DFT results

CoSe2 [C2/m, monoclinic] (P = 9 GPa) was studied in WC, where its electronic density of states near the Fermi level (within about 0.2 eV) equals 0.307 states/eV per atom. Cu3Al [P63/mmc, hexagonal] was studied in r2SCAN, where its electronic density of states near the Fermi level (within about 0.2 eV) equals 0.303 states/eV per atom. PtSn4-type IrSn4 (+1% strain applied along the [001] axis) was studied in PBEsol (remark: doubtful), where its electronic density of states near the Fermi level (within about 0.2 eV) equals 0.408 states/eV per atom and its strain energy equals 1.020 meV per atom. Eu2AuGe [Fm-3m, cubic] (under +1.5% shear between [001] and [110]) was studied in PBEsol, where its electronic density of states near the Fermi level (within about 0.2 eV) equals 3.244 states/eV per atom, its mean Fermi velocity ⟨v_F⟩ equals 0.794 10⁵ m/s, its spin polarization near E_F equals 87.73 %, its highest spin moment of any atom equals 6.472 Bohr magnetons, its strain energy equals 0.555 meV per atom and its τ equals 0.504 GPa. LaIrSiP [P4/nmm, tetragonal] was studied in PBEsol, where its electronic density of states near the Fermi level (within about 0.2 eV) equals 0.363 states/eV per atom, its arithmetic mean of the Voigt and Reuss shear moduli equals 66.52 GPa, its aggregate Young's modulus Y (VRH) equals 168.2 GPa, its C11 equals 234.5 GPa, its C12 equals 110.6 GPa and its C13 equals 49.55 GPa. Pt2Cu3 [I4/mmm, tetragonal] was studied in PBEsol, where its electronic density of states near the Fermi level (within about 0.2 eV) equals 0.560 states/eV per atom. Ni3Sb4 [C2/m] (at 7.5 GPa) was studied in r2SCAN, where its electronic density of states near the Fermi level (within about 0.2 eV) equals 0.444 states/eV per atom. Pb3CdBi [P21/m, monoclinic] (same cell size and shape as In3CdBi) was studied in PBEsol, where its electronic density of states near the Fermi level (within about 0.2 eV) equals 0.486 states/eV per atom, its arithmetic mean of the Voigt and Reuss shear moduli equals 14.93 GPa, its aggregate Young's modulus Y (VRH) equals 42.04 GPa, its isotropic Poisson ratio (VRH) equals 0.408, its longitudinal sound speed in the polycrystalline material equals 2.826 km s⁻¹ and its transverse wave speed c_T in a polycrystalline solid equals 1.114 km s⁻¹. Within r²SCAN+SOC, MoRh6Ga [P4/mmm, tetragonal] (uniaxially strained by +2.4% along [100], zero transverse strain) is found to have an electronic density of states near the Fermi level (within about 0.2 eV) of 0.639 states/eV per atom. ordered Hf0.5Zr0.5Si0.5Ge0.5 [P21/m, monoclinic] was studied in optB88-vdW, where its electronic density of states near the Fermi level (within about 0.2 eV) equals 0.326 states/eV per atom. CaCu4In [F-43m, cubic] (P = 6 GPa) was studied in r2SCAN, where its electronic density of states near the Fermi level (within about 0.2 eV) equals 0.421 states/eV per atom. Zr6InBi [Pm-3, cubic] was studied in HSE06, where its electronic density of states near the Fermi level (within about 0.2 eV) equals 0.938 states/eV per atom.